Computed values

non-polar orthorhombic HfO2 (space group Pbcn) doped with 12.5 cat.% Ce, on a (001) polar-phase template at -2% epitaxial strain, in its own energetically favored orientation, one Hf28Ce4O64 quasirandom configuration by r2SCAN+rVV10 -> mean net Bader charge of Ce 2.43 e, mean net Bader charge of Hf 2.73 e, mean net Bader charge of O -1.35 e